MVS run on infinite-layer SrCuO2 (space group P4/mmm, #123), silicon at the copper position, doped with 25% silicon finished: mean density of states in a window of roughly ±0.4 eV centred on EF = 0.487 states/eV per atom
rev-vdW-DF2 run on γ-MoC (space group P-6m2), Pd substituting for Mo, 1 in 18 finished: mean density of states in a window of roughly ±0.4 eV centred on EF = 0.293 states/eV per atom
OFR2 run on trigonal Pd2Ge (palladium germanide) (space group P31m, #157), lead at the germanium position (site 1 of 2), 1 in every 9 substituted finished: mean density of states in a window of roughly ±0.4 eV centred on EF = 0.247 states/eV per atom
hybrid DFT (HSE06) run on hexagonal ordered Cu3In0.5Ga0.5 (space group P-6m2, #187), neutral copper monovacancy (site 2 of 2), simulation box of 24 atoms finished: mean density of states in a window of roughly ±0.4 eV centred on EF = 0.264 states/eV per atom
DFT (r2SCAN) run on cubic La-Ce-Pt-In compound La3CePt16In4 (space group P-43m, #215) finished: mean density of states in a window of roughly ±0.4 eV centred on EF = 0.723 states/eV per atom, ΔE_mix vs. F-43m CePt4In and F-43m LaPt4In = 1.824 meV atom⁻¹
DFT (r2SCAN) run on Cu3AlTe4 (space group I-42m), neutral Cu vacancy (site 1 of 2), 32-atom cell finished: mean density of states in a window of roughly ±0.4 eV centred on EF = 0.600 states/eV per atom
DFT (r2SCAN) run on tetragonal Hf3Si2 (hafnium silicide) (space group P4/mbm, #127), platinum at the silicon position, 1 in every 12 substituted finished: mean density of states in a window of roughly ±0.4 eV centred on EF = 0.651 states/eV per atom
r²SCAN+rVV10 run on hollandite KCr4O8 finished: mean density of states in a window of roughly ±0.4 eV centred on EF = 0.288 states/eV per atom, spin polarization near EF = 100 %, maximum site-projected spin moment = 2.068 μB